CoAl3O6 (space group P2) was studied in r2SCAN, under hydrostatic pressure, where its bulk modulus under hydrostatic pressure equals 260 GPa.